{"compound": "LaTeF (100) surface", "space_group": "P4/nmm, no. 129", "system": "t_film = 6.4 Å", "method": "DFT (PBEsol)", "surface energy per unit area [J/m²]": 0.75}
{"compound": "MnP-type CrP", "space_group": "Pnma", "system": "(100) surface, 5.3 Å film", "method": "DFT (PBE)", "remark": "doubtful: it includes the strain energy of another functional's geometry", "surface energy per unit area [J/m²]": 2.51}
{"compound": "PbCl2-type ytterbium(II) hydride (100) surface", "system": "t_film = 11.3 Å", "method": "PET-OMat-S (machine-learned potential)", "surface energy per unit area [J/m²]": 0.45}
{"compound": "intermetallic MgLiSn (110) surface", "space_group": "F-43m, no. 216", "system": "t_film = 4.5 Å", "method": "DFT (LDA)", "remark": "doubtful: it includes the strain energy of another functional's geometry", "surface energy per unit area [J/m²]": 0.65}
{"compound": "Zr2HfCN2 (10-10) surface", "space_group": "P-3m1, no. 164", "system": "t_film = 5.6 Å", "method": "DFT (PBEsol)", "surface energy per unit area [J/m²]": 3.00}
{"compound": "intermetallic TaCu (11-20) surface", "space_group": "R-3m, no. 166", "system": "t_film = 5.6 Å", "method": "WC", "remark": "doubtful: it includes the strain energy of another functional's geometry", "surface energy per unit area [J/m²]": 2.34}
{"compound": "titanium platinum germanide TiPtGe2", "space_group": "Pmn2_1, no. 31", "system": "(100) slab, t_film = 7.4 Å", "method": "DFT (r2SCAN)", "remark": "doubtful: it includes the strain energy of another functional's geometry", "surface energy per unit area [J/m²]": 1.50}
{"compound": "Nb6AsP5 (010) surface", "space_group": "Imm2, no. 44", "system": "t_film = 10.1 Å", "method": "DFT (r2SCAN)", "remark": "doubtful: it includes the strain energy of another functional's geometry", "surface energy per unit area [J/m²]": 2.89}
{"compound": "Cd2PI (11-20) surface", "space_group": "R3m, no. 160", "system": "t_film = 8.7 Å", "method": "DFT (PBEsol)", "surface energy per unit area [J/m²]": 0.26}
{"compound": "wurtzite indium(III) phosphide (11-20) surface", "system": "t_film = 6.2 Å", "method": "DFT (PBEsol)", "surface energy per unit area [J/m²]": 0.67, "measured": "InP (F-43m): surface energy 0.86 J/m² ((110) face, fracture surface energy)"}
{"compound": "zirconium oxide (ZrO2)", "space_group": "Pnma, no. 62", "system": "(001) slab, t_film = 9.7 Å", "method": "DFT (r2SCAN)", "surface energy per unit area [J/m²]": 0.86, "measured": "ZrO2 (phase not stated): mean surface energy 0.6 J/m²"}
{"compound": "Ca2Cu", "space_group": "Pnma", "system": "(010) surface, 8.3 Å film", "method": "DFT (PBEsol)", "surface energy per unit area [J/m²]": 0.71}